Simulation summary

DFT-LDA gives a slab model of the (100) surface of ZrPdSb$_{2}$ (thickness ≈ 8 Å, indices referred to the ordered cell, Bi substituted for the outermost Sb) (remark: doubtful) a density of electronic states g(E) within roughly 0.2 eV on either side of the Fermi level of 0.672 states/eV per atom.
HISS predicts that the (11$\bar{2}$0) face of Co$_{3}$MoSi$_{5}$ (#156) (7.5 Å thick) has a density of electronic states g(E) within roughly 0.2 eV on either side of the Fermi level of 0.249 states/eV per atom.
r²SCAN+rVV10 predicts that the (11-20) surface of Ti4SnC2Se (P-6m2) (8.0 Å film) has a density of electronic states g(E) within roughly 0.2 eV on either side of the Fermi level of 0.488 states/eV per atom.
r²SCAN+SOC gives the (100) face of Cu$_{2}$BaSb$_{2}$ (#129) (9.3 Å thick) a density of electronic states g(E) within roughly 0.2 eV on either side of the Fermi level of 0.426 states/eV per atom.
DFT (r2SCAN) predicts that the (110) face of Pt$_{2}$RuSc$_{3}$ (#123) (9.3 Å thick) (remark: doubtful) has a density of electronic states g(E) within roughly 0.2 eV on either side of the Fermi level of 0.473 states/eV per atom.
DFT (PBEsol) predicts that the (100) face of Z phase (CrTaN) (7.5 Å thick) has a density of electronic states g(E) within roughly 0.2 eV on either side of the Fermi level of 0.741 states/eV per atom.
DFT (r2SCAN) predicts that the (010) face of Rh$_{2}$Sc$_{7}$Se$_{2}$ (#44) (21.0 Å thick) has a density of electronic states g(E) within roughly 0.2 eV on either side of the Fermi level of 0.802 states/eV per atom.
hybrid DFT (HSE06) gives the (100) face of CuAuZr (#107) (8.5 Å thick) a density of electronic states g(E) within roughly 0.2 eV on either side of the Fermi level of 0.397 states/eV per atom.
DFT (r2SCAN) predicts that the (11$\bar{2}$0) face of NiPdCo$_{3}$ (#160) (7.6 Å thick) has a density of electronic states g(E) within roughly 0.2 eV on either side of the Fermi level of 0.810 states/eV per atom, a spin polarization near the Fermi level of -61.29 % and a largest single-site spin moment (m$_{max}$) of 2.083 μ_B.
AM05 predicts that the (100) face of AlCo$_{2}$Ta$_{2}$ (#127) (10.2 Å thick) has a density of electronic states g(E) within roughly 0.2 eV on either side of the Fermi level of 0.795 states/eV per atom.
DFT-LDA predicts that the (100) face of InAgKCl$_{6}$ (#5) (3.5 Å thick) has a density of electronic states g(E) within roughly 0.2 eV on either side of the Fermi level of 0.210 states/eV per atom.
DFT (PBEsol) gives the (10$\bar{1}$0) face of Ga$_{3}$RuCa$_{2}$ (#194) (4.7 Å thick) a density of electronic states g(E) within roughly 0.2 eV on either side of the Fermi level of 0.756 states/eV per atom.
optB88-vdW predicts that ordered Zr$_{0.75}$Ti$_{0.25}$Rh (#123) has a density of electronic states g(E) within roughly 0.2 eV on either side of the Fermi level of 1.106 states/eV per atom.
HSEsol gives Ru$_{4}$CrTi$_{3}$ (#123) a density of electronic states g(E) within roughly 0.2 eV on either side of the Fermi level of 0.255 states/eV per atom, a spin polarization near the Fermi level of 31.85 % and a largest single-site spin moment (m$_{max}$) of 2.929 μ_B.
DFT (PBEsol) gives the (001) face of W$_{6}$NbTa$_{5}$ (#71) (20.4 Å thick) a density of electronic states g(E) within roughly 0.2 eV on either side of the Fermi level of 0.763 states/eV per atom.
DFT (r2SCAN) predicts that the (10$\bar{1}$1) face of GaZn$_{8}$Ni$_{6}$ (#148) (11.1 Å thick) has a density of electronic states g(E) within roughly 0.2 eV on either side of the Fermi level of 0.503 states/eV per atom.
DFT (PBEsol) predicts that a slab model of the (110) surface of ScLa$_{2}$ (approximately 10 Å thick) has a density of electronic states g(E) within roughly 0.2 eV on either side of the Fermi level of 1.804 states/eV per atom.
TM gives a slab model of the (001) surface of AgIrMoW (film thickness ~10 Å, plane indexed on the ordered lattice) a density of electronic states g(E) within roughly 0.2 eV on either side of the Fermi level of 0.984 states/eV per atom.
DFT-LDA predicts that the (0001) face of Bi$_{2}$Hg (#164) (10.7 Å thick) has a density of electronic states g(E) within roughly 0.2 eV on either side of the Fermi level of 0.916 states/eV per atom.
DFT (r2SCAN) predicts that the (110) surface of Zr5RuFe4 (P4/mmm) (4.5 Å film) has a density of electronic states g(E) within roughly 0.2 eV on either side of the Fermi level of 1.037 states/eV per atom, a spin polarization near the Fermi level of -46.84 % and a largest single-site spin moment (m$_{max}$) of 2.519 μ_B.
hybrid DFT (HSE06) predicts that the (100) face of Au$_{4}$Pd$_{3}$Y (#139) (10.2 Å thick) has a density of electronic states g(E) within roughly 0.2 eV on either side of the Fermi level of 0.332 states/eV per atom.
SG4 predicts that the (11$\bar{2}$0) face of Sn$_{2}$Pd$_{4}$YMg (#166) (11.5 Å thick) has a density of electronic states g(E) within roughly 0.2 eV on either side of the Fermi level of 0.468 states/eV per atom.
DFT-LDA predicts that the (010) surface of Sc2Ru3Al (Cmmm) (13.1 Å film) has a density of electronic states g(E) within roughly 0.2 eV on either side of the Fermi level of 0.961 states/eV per atom.
DFT (r2SCAN) gives the (110) face of CuAg$_{4}$La$_{5}$ (#123) (7.8 Å thick) a density of electronic states g(E) within roughly 0.2 eV on either side of the Fermi level of 1.018 states/eV per atom.
rMS-RPBEl predicts that the (101) face of In$_{4}$Pd (#125) (8.5 Å thick) has a density of electronic states g(E) within roughly 0.2 eV on either side of the Fermi level of 0.480 states/eV per atom.
r²SCAN+SOC predicts that the (100) surface of Pd4Au2Cu5 (C2/m) (6.4 Å film) (remark: doubtful) has a density of electronic states g(E) within roughly 0.2 eV on either side of the Fermi level of 0.453 states/eV per atom.
hybrid DFT (HSE06) predicts that the (11$\bar{2}$0) face of HfLaGe$_{3}$ (#194) (12.8 Å thick) has a density of electronic states g(E) within roughly 0.2 eV on either side of the Fermi level of 0.237 states/eV per atom.
MGGAC predicts that a (100) film of NiAu5 (about 13 Å thick ({100} on the underlying tetragonal axes), with Cu for the outermost Au) has a density of electronic states g(E) within roughly 0.2 eV on either side of the Fermi level of 0.439 states/eV per atom.
DFT (r2SCAN) predicts that the (100) face of Ru$_{5}$VTa$_{2}$ (#55) (10.7 Å thick) has a density of electronic states g(E) within roughly 0.2 eV on either side of the Fermi level of 0.677 states/eV per atom.
DFT-LDA gives PtCoSr$_{2}$O$_{6}$ (#87) a density of electronic states g(E) within roughly 0.2 eV on either side of the Fermi level of 0.672 states/eV per atom, a spin polarization near the Fermi level of -46.62 % and a largest single-site spin moment (m$_{max}$) of 1.692 μ_B.
HSE03 gives the (100) surface of Hf2Ga2Al (Fdd2) (9.3 Å film) a density of electronic states g(E) within roughly 0.2 eV on either side of the Fermi level of 0.520 states/eV per atom.
r²SCAN+D3(BJ)-ATM predicts that tetragonal RhMoZr6 (I4/mmm, #139) has a density of electronic states g(E) within roughly 0.2 eV on either side of the Fermi level of 0.995 states/eV per atom.